Sc2TlP in R-3m
functional: r²SCAN
resistivity times mean free path along worst axis: 23.3 ×10⁻¹⁶ Ω m²

MgCr2Se4 in Fd-3m
functional: r²SCAN
mean electron mass: 0.69 electron masses

NaCaAcBr6 in P-31c
functional: r2SCAN+rVV10
computed band gap: 4.79 eV

La3PtTe2 in I4/mmm
functional: r2SCAN+rVV10
magnetisation: 0.012 T
spin polarisation at Fermi level: 6 %

ThAsS in P4/nmm
functional: r²SCAN
bulk modulus: 103 GPa

Ba2LaRh4Sb3 in P-4m2
functional: r²SCAN
net spin moment (with spin-orbit coupling): 0.65 μB per formula unit

Ce2Sm2C2I2Br3 in C2/m
functional: r2SCAN+rVV10
field gradient Vzz (C): -2.52 ×10²¹ V/m²
field gradient's asymmetry (C): 0.04
field gradient Vzz (I): -8.93 ×10²¹ V/m²
field gradient's asymmetry (I): 0.53
quadrupole coupling size (I): 148 MHz
highest NQR line (I): 42.4 MHz

NaPuO2(CO3) in P63/mmc
functional: r²SCAN
sizes of spin moments (with spin-orbit coupling, Pu): 2.32 μB

NaSr3CoO6 in R-3c
functional: r2SCAN+U
energy of formation: -2.25 eV per atom

C14 Laves phase ZrRu2
functional: r²SCAN
shear modulus: 67.5 GPa
Young's modulus: 185 GPa
Poisson ratio: 0.37
density: 9.93 g/cm³
hydrostatic bulk modulus: 233 GPa
universal anisotropy index: 0.17

Ge2SeS in Pmc21
functional: r2SCAN+rVV10 shifted to the HSE06 gap
computed onset above band gap: 0.46 eV
onset of direct absorption at 10 per μm: 2.27 eV
direct absorption at 589 nm: 3.0 per μm
efficiency of an ideal solar cell 0.5 μm thick by direct absorption: 19.2 %

Sc3Au4Si2 in C2/m
functional: r²SCAN
elastic constant (C44): 51.2 GPa
elastic constant (C55): 61.0 GPa
elastic constant (C66): 50.4 GPa
elastic constant (C15): -23.3 GPa
elastic constant (C25): -28.1 GPa
elastic constant (C35): -25.1 GPa